- Cu(P(CH3)3)Cp adsorbed on Al/Cu-terminated θ-CuAl2(101): rev-vdW-DF2 (remark: this method missed its lab check on binding energies; a bond is so stretched that an adsorbate may be little more than its pieces; some starts fell apart, so it may be short-lived) free energy of adsorption with harmonic vibrational contributions at 200 °C and 10 Pa -0.34 eV, free energy of adsorption with harmonic vibrational contributions at 300 °C and 10 Pa -0.07 eV, free energy of adsorption with harmonic vibrational contributions at 400 °C and 10 Pa 0.21 eV
- α-Al2O3 (space group R-3c, no. 167), (Zn_Al + N_O) complex, charge +1, spin 1/2, about C1 symmetry, nucleus: Al with 6 O at 1.83 to 1.99 Å, 2.87 Å from the atom with the most spin: r²SCAN on HSE06 geometries (remark: this charge is never the stable one) e²qQ/h of ²⁷Al 4.88 MHz, Voronoi atomic spin population ρ 0.007 electrons
- anatase TiO2 with 1 Pb for Ti and 2 interstitial H in 16 formula units, lowest arrangement found, stress-free, space group C2: r²SCAN+rVV10 (remark: not checked against measurements) mean bond distance around Ti 1.940 angstrom, effective coordination number (ECoN) of Ti 5.7, mean bond distance around Pb 2.417 angstrom, effective coordination number (ECoN) of Pb 6, mean bond distance around H 0.970 angstrom, effective coordination number (ECoN) of H 1
- bare Cu(111), reaction N2H4 → NH2* + NH2* (dissociative adsorption), 0.88 nm² cell: transition-state theory on RPBE//r²SCAN+rVV10 (remark: r2SCAN+rVV10 missed its lab check on barriers) log10 of the number of barrier crossings per second per free site from the gas at 1 Torr, 100 °C -9.0, log10 of the number of barrier crossings per second per free site from the gas at 1 Torr, 200 °C -6.6, log10 of the number of barrier crossings per second per free site from the gas at 1 Torr, 300 °C -5.0, log10 of the number of barrier crossings per second per free site from the gas at 1 Torr, 400 °C -3.9
- ZB InP, (Si_In + Cd_In) complex, charge 0, atom: Cd with 4 P at 2.54 to 2.61 Å, part of the defect: PBEsol ΔSCF on r²SCAN geometries (remark: such values missed their lab check, which had only other elements; one k-point can split like atoms by about 0.3 eV) Cd 3d core-level binding energy shift relative to substitutional Cd on the In site in charge state -1 0.30 eV
- rutile (TiO2), Os_Ti, charge -1, spin 1/2, about C2h symmetry, nucleus: Ti with 6 O at 1.87 to 2.05 Å, 2.84 Å from the atom with the most spin, mean of 2 alike: DFT-HSE06 (remark: not checked against measurements) ⁴⁷Ti QCC 12.3 MHz, asymmetry of the EFG tensor 0.83
- bare Ir(111), C atom (bonded to 3 H and N; one of 4 alike) of intact adsorbed Hf(NEtMe)4, coverage 0.63 per nm²: PBEsol ΔSCF on r²SCAN+rVV10 geometries (remark: not checked against measurements) core-level C 1s binding-energy shift (relative to C bonded to 3 H and N in gaseous Hf(NEtMe)4, a mean over 4 such atoms, after adding the adsorbate-free surface's work function) -0.61 eV
- amorphous multicomponent oxide with In, Ga and Zn cations in a mole ratio of 3:1:1, In atom (neighbours O at 2.02, 2.02, 2.13 and 2.17 Å; nearest metal Zn at 3.23 Å; 2.23 Å from the defect) at an O vacancy (charge +2; the missing O was bonded to 2 In and 2 Zn; nearest metals Zn at 2.1 Å, In at 2.2 Å, In at 2.4 Å, Zn at 3.1 Å and In at 3.8 Å): DFT-r2SCAN (remark: such values missed their lab check, which had only other elements; a learned potential made the glass) ¹¹⁵In C_Q -351 MHz, asymmetry η_Q of the quadrupole coupling tensor 0.71
- clean TiO2-terminated tetragonal SrTiO3(001) surface after substitution of 7.4 O nm⁻² by 2 Cl each, surface area of 1.21 nm² per cell: r²SCAN+rVV10 (remark: a rebuilt layer, which a real surface needn't reach) highest occupied state of the slab's upper half relative to the vacuum level -7.34 eV, lowest unoccupied eigenvalue of the upper half of the slab, aligned to the vacuum level -4.96 eV
- amorphous gallium zinc oxide with an atomic Ga:Zn ratio of 1:1, Zn atom (bonded to 4 O at 1.93 to 2.03 Å) (the lower in coupling of 2 such), undefected host, quenched structure no. 4: r²SCAN with semicore states (remark: such values missed their lab check; a learned potential made the glass; the sign means little, as η is near 1) C_Q(⁶⁷Zn) 16.4 MHz
- non-crystalline InGaZnO4 carrying 6.9 OH per nm² of surface, intact adsorbed W(CO)6, surface concentration Γ = 0.86 nm⁻²: r²SCAN on r²SCAN+rVV10 geometries (remark: one small patch, and a learned potential made the glass; the surface is metastable, as it has a lower form) ΔVL on adsorption with respect to the adsorbate-free substrate 0.18 eV
- zinc-blende CdTe (space group F-43m), Cr on Cd's site: DD-RSH-CAM (remark: spin-orbit coupling matters here, and is left out; may be too deep; less sure for a partly filled d or f shell; this method missed its lab check) charge-state transition level (0/-) referenced to the VBM 1.77 eV, charge-state transition level (0/-) under the CBM 0.20 eV [experiment: CdTe (F-43m): defect level above the valence band 1.3 eV (for Cr, single acceptor (0/-))]
- cubic ordered AlSb0.125As0.875 (space group F-43m, no. 216), Hf_Al, ordered alloy, 16e site, CN = 4 (As), mean bond 2.48 Å, Hf at -1.23 eV and Al at -0.18 eV relative to their elemental phases, under the growth that favours the defect most: r²SCAN with HSE06 band edges (remark: not checked against measurements) formation energy (charge +1, Fermi level at VBM) 0.88 eV, formation energy (charge -1, Fermi level at VBM) 4.36 eV, defect formation energy E^f for a mid-gap Fermi level 1.70 eV
- hafnon (HfSiO4), (Ti_Hf + F_O) complex, charge -1, spin 1, about Cs symmetry, nucleus: O with 1 Si at 1.60 Å, 1 Ti at 2.11 Å and 1 Hf at 2.13 Å, 2.11 Å from the atom with the most spin: r²SCAN on HSE06 geometries ¹⁷O nuclear quadrupole coupling e²Qq/h -2.44 MHz, Voronoi atomic spin population ρ 0.040 electrons
- cubic diamond (C), (O_C + B_C) complex, charge 0, spin 1/2, about Cs symmetry, nucleus: B with 3 C at 1.56 to 1.58 Å and 1 O at 1.58 Å, part of the defect, 2.81 Å from the atom with the most spin: DFT-HSE06 (remark: in a test radical the isotropic part was over 25% off the all-electron value) smallest-magnitude ¹¹B A-tensor principal component -0.69 MHz, intermediate-magnitude principal value of A(¹¹B) -1.24 MHz, boron-11 HFC principal value (largest in magnitude) 2.59 MHz, core polarisation term of the ¹¹B isotropic HFCC -0.05 MHz
- α-cristobalite SiO2(101) with 4.9 single silanols per nm², band of the antisymmetric deformation of CH3 bonded to In (4 modes per cell) at the reacting site after the step O-SiMe3* + InMe3 → O-InMe2* + SiMe4 (earlier: SiMe3(NMe2) binds at O-H and loses NMe2 as HNMe2), 1.6 nm² cell: r²SCAN+rVV10 (remark: such values missed their lab check in r2SCAN+rVV10; the product may have lower forms) harmonic wave number of the lowest-energy mode in the band 1440 1/cm, highest harmonic frequency in the band 1452 1/cm
- reaction Al(C2H5)(EtCp)* → Al(C2H5)* + (EtCp)* on Al/Ru-terminated RuAl(110): RPBE//rev-vdW-DF2 (remark: this method puts whole depositions too far uphill; an adsorbate's ring lies on the surface, and has nearly left its metal) reaction energy for separately adsorbed reactants and products -0.57 eV
- clean Si(001)-2×1, strained by +1.5% in its plane, neutral Ga atom on Si's site, 2.44 nm² cell: r²SCAN+rVV10 (remark: this method missed its lab check; a bare dimer is flat rather than buckled in some state; may include the trapping of the dopant's carrier; on this stretched face a flat dimer may be lower) E_seg(9→6), negative = favourable -0.12 eV
- the aqueous cleavage of the Si-H bond of Si-H on the dimer of a nine-atom cage cut from Si(100) and capped with H (a cluster model of silicon) by NH2O⁻, 3 further explicit waters, etchant at 1 mol/L, associative path: PBE0-D3(BJ)/SMD//B3LYP-D4 (remark: this method missed its lab check) relative Gibbs energy of the pre-reactive complex (25 °C, separated reactants as zero) 24.5 kJ mol⁻¹, G(TS1) − G(separated reactants) for Si–O formation at 25 °C 31.1 kJ mol⁻¹, Gibbs free energy change for forming the intermediate adduct from the separated reactants at 25 °C 12.8 kJ mol⁻¹, Gibbs energy change from the separated reactants to transition state 2 (Si–H bond scission accompanied by hydrogen transfer) at 25 °C 78.4 kJ mol⁻¹, Gibbs energy ΔG of the post-reactive complex relative to the reactants at infinite separation (25 °C) -29.9 kJ mol⁻¹
- cubic Y2O3 (space group Ia-3, no. 206), (Si_Y + N_O) complex, charge +3, C1 symmetry, local vibrational mode: the 2nd highest of 5: RPBE at r²SCAN's lattice (remark: its lab check passed, but had no case like this) wave number within the harmonic approximation 877 1/cm
- elementary step RuF5* → RuF4* + F* on RuSi(110) (CsCl structure, Ru/Si termination) precovered with 6.2 Cl nm⁻², in-plane cell area 0.97 nm²: rev-vdW-DF2 (remark: the saddle has no imaginary mode on a rigid slab; the surface itself rearranges; the search may have missed a lower arrangement of the layer) transition-state Ru–F bond length for the bond being broken 2.77 angstrom, net atomic Bader charges summed over the adsorbate in the transition state -2.22 e, ZPE correction to the forward barrier -0.01 eV
- bixbyite In2O3 (space group Ia-3, no. 206), Ni_i, defect conc. 1E20/cm3, q = +2, 2 unpaired e⁻, excl. free-carrier scattering: r²SCAN + T-matrix and Boltzmann transport (remark: this method missed its lab check on dopants that give free carriers; the defect's scattering is probably a little low; leaves out scattering by the defect's spin or reorientation) lattice thermal conductivity at 300 K with a boundary scattering length of 20 nm 3.31 W/m·K, lattice thermal conductivity at 300 K with a boundary scattering length of 100 nm 5.35 W/m·K, lattice thermal conductivity at 300 K with a boundary scattering length of 1000 nm 9.02 W/m·K
- 4H-SiC (space group P6_3mc, no. 186), vanadium-for-Si substitution adjacent to a Cl-for-C substitution, 4H polytype, charge 0, spin 1, on the quasi-cubic site of C and the quasi-cubic site of Si, about Cs symmetry, nucleus: Si with 4 C at 1.84 to 1.90 Å, 3.17 Å from the atom with the most spin, mean of 2 alike: PBEsol on HSE06 geometries (remark: the isotropic part lacks core polarization) isotropic HFCC of ²⁹Si -7.29 MHz, axial spin-dipolar term b of the ²⁹Si A-tensor (A∥ = a_iso + 2b) -0.58 MHz
- zircon (ZrSiO4), (H_i + P_Si) complex, q = -2, point group C1: DFT-r2SCAN (remark: the structure may be metastable in r2SCAN) hydrogen–phosphorus bond distance in the defect center 1.386 angstrom, total magnetic moment (spin contribution) 0 Bohr magnetons
- hydrogen interstitial (H_i) in amorphous In-Ta oxide with In:Ta = 5:1, -1 charge, hydroxyl H on an O linked to In at 2.07, 2.28, 2.35 Å, next O at 1.47 Å from H: DFT-r2SCAN (remark: a learned potential made the glass; this method's wavenumbers just missed their lab check) calculated harmonic O-H stretch frequency 2496 1/cm, R_O-H 1.027 angstrom, net Bader charge of H 0.62 e
- W (space group Im-3m), step along [01-1] (that of faces tilted towards (111)) on the (211) surface, unreconstructed, one layer high: RPBE on rescaled PBEsol geometries (remark: not checked against measurements; not converged with the slab's thickness or the k-mesh; not resolved from the numerical error) prefactor A of the repulsive energy per unit length A/w² between steps a distance w apart -513 meV Å
- H interstitial in 4:1:1 (In:Sn:Zn) amorphous In-Sn-Zn oxide, mean value over the sites: DD-PBE0 (remark: a learned potential made the glass; not checked against measurements; only 5 of 18 sites gave a value; in r2SCAN it would probably ionise first at some sites; a larger cell would probably lower r2SCAN's barrier at most sites) ΔE‡ of the lowest-barrier hop from H on metal to hydroxyl, defect charge -1 0.85 eV
- reactant complex (RC) for the ligand-exchange reaction MoH(O)2Cl + BH3 → MoH2(O)2 + BH2Cl in the gas phase, singlet state: ωB97X-D3(BJ) r(B–Cl) for the bond made in the reaction 4.17 angstrom, Mayer bond order (MBO) of the B–Cl bond created during the reaction 0.00
- aqueous Si-B bond cleavage of SiF3-BH3⁻ (boron-doped silicon cluster model) by OH⁻, 1 M etchant, 3 more waters treated explicitly, associative channel: DLPNO-CCSD(T)/CBS//B3LYP-D4 plus ωB97M-V/SMD solvation (remark: this method missed its lab check; in ωB97M-V/SMD it lies below a neighboring minimum, so is no barrier from that side; continuum solvation is poor at so high a charge) free energy of the Si–B bond-breaking transition state TS4 relative to the isolated reactants at 25 °C 3.1 kJ mol⁻¹
- diamond cubic Si (space group Fd-3m), Pt on Si's site next to interstitial Na, charge 0, spin 1/2, about C1 symmetry, nucleus: Si with 4 Si at 2.35 to 2.36 Å, 5.93 Å from the atom with the most spin: PBEsol on HSE06 geometries (remark: the ground state is unsure; the isotropic part lacks core polarization) isotropic HFCC of ²⁹Si -24.4 MHz, axial spin-dipolar term b of the ²⁹Si A-tensor (A∥ = a_iso + 2b) -3.32 MHz
- cubic Nb (space group Im-3m, no. 229), dissolved Ag: DFT-r2SCAN (remark: this method missed its lab check) Q_int (equilibrium, from the most stable site) 3.79 eV
- amorphous indium gallium oxide with an atomic In:Ga ratio of 1:5, Ga atom (bonded to 5 O; to 4 O without the defect; 3.07 Å from the defect) at interstitial H (charge +1; as a hydroxyl; nearest metals Ga at 2.4 Å, Ga at 2.5 Å, Ga at 2.6 Å, Ga at 2.8 Å and Ga at 3.1 Å): HSE06 on r²SCAN geometries (remark: such values missed their lab check; a learned potential made the glass; includes a lasting rearrangement of the glass) ⁷¹Ga C_Q -11.4 MHz